Calculated properties

SnBaNa$_{2}$O$_{4}$ (space group I$\bar{4}$2m)
functional: DFT-PBEsol
mean electronic relative permittivity: 3.587
long-wavelength refractive index (mean over directions): 1.894
birefringence (extraordinary less ordinary index): 0.013

KNaCdSe2 (space group I-4m2)
functional: DFT-PBEsol
remark: doubtful
mean electronic relative permittivity: 5.701
long-wavelength refractive index (mean over directions): 2.388

ZrLiNaF$_{6}$ (space group P312)
functional: DFT-PBEsol
mean electronic relative permittivity: 2.230
long-wavelength refractive index (mean over directions): 1.493
birefringence (extraordinary less ordinary index): 0.011

BiMgBaF (space group P4/nmm), +2% (001) biaxial strain, out-of-plane dimension fixed
functional: DFT-PBEsol
remark: doubtful
mean electronic relative permittivity: 8.488
long-wavelength refractive index (mean over directions): 2.913

SnCdNa$_{2}$S$_{4}$ (space group I$\bar{4}$)
functional: r2SCAN+D3(BJ)-ATM
mean electronic relative permittivity: 4.150
long-wavelength refractive index (mean over directions): 2.037
birefringence (extraordinary less ordinary index): 0.033

InAlCaO$_{4}$ (space group P2$_{1}$/m)
functional: DFT (r2SCAN)
mean electronic relative permittivity: 3.475
long-wavelength refractive index (mean over directions): 1.864

In$_{2}$CdS$_{4}$ (space group I$\bar{4}$2m), using the CdIn$_{2}$Se$_{4}$ cell parameters
functional: DFT-PBEsol
remark: doubtful
mean electronic relative permittivity: 5.957
long-wavelength refractive index (mean over directions): 2.441
experiment: unstrained In2CdS4 (Fd-3m): electronic permittivity = 6.5, refractive index = 2.55

ordered K2.5Rb0.5TeF (space group I4/mmm, #139)
functional: DFT-PBEsol
mean electronic relative permittivity: 3.733
long-wavelength refractive index (mean over directions): 1.932
birefringence (extraordinary less ordinary index): -0.002

K3ScNb2O8 (space group P-3m1), on the lattice of K3LuNb2O8
functional: DFT-PBEsol
mean electronic relative permittivity: 3.388
long-wavelength refractive index (mean over directions): 1.841
birefringence (extraordinary less ordinary index): -0.001

ZnO (space group P4$_{2}$/mnm)
functional: DFT-PBEsol
remark: doubtful
mean electronic relative permittivity: 5.024
mean lattice thermal conductivity at 300 K: 24.71 W/(m K)
lattice thermal conductivity across the c axis at 300 K: 23.20 W/(m K)
lattice thermal conductivity along the c axis at 300 K: 27.73 W/(m K)
mean lattice thermal conductivity at 300 K with a single isotope of each element: 26.39 W/(m K)
long-wavelength refractive index (mean over directions): 2.241
experiment: ZnO (P63mc): thermal conductivity = 54 W/(m K) (single crystal, along c, 300 K); ZnO (wurtzite, P63mc): electronic permittivity = 3.75, thermal conductivity = 60 W/(m K) (300 K), thermal conductivity = 60 W/(m K) (in the basal plane), refractive index = 2.029 (300 K, one of two principal indices)

GaInAlAsP$_{2}$ (space group C222$_{1}$)
functional: SOGGA
remark: doubtful
mean electronic relative permittivity: 10.76
long-wavelength refractive index (mean over directions): 3.281

Hf3SiO8 (space group Immm)
functional: DFT (LDA)
mean electronic relative permittivity: 4.660
long-wavelength refractive index (mean over directions): 2.159

Zn$_{2}$Cu$_{4}$Si$_{2}$Se$_{5}$S$_{3}$ (space group P1), [001], [100] shear strain component = +6.75%
functional: DFT-PBEsol
remark: doubtful
mean electronic relative permittivity: 8.866
long-wavelength refractive index (mean over directions): 2.978

Al$_{3}$Ga$_{2}$InAs$_{6}$ (space group P3m1)
functional: r2SCAN+D3(BJ)-ATM
remark: doubtful
mean electronic relative permittivity: 9.634
long-wavelength refractive index (mean over directions): 3.104

Cs2NaAlBr3F3 (space group Fmm2)
functional: DFT-PBEsol
mean electronic relative permittivity: 2.707
long-wavelength refractive index (mean over directions): 1.645

B$_{2}$O$_{3}$-II
functional: DFT (LDA)
mean electronic relative permittivity: 3.022
long-wavelength refractive index (mean over directions): 1.738
experiment: B2O3 (amorphous): refractive index = 1.48 (glass)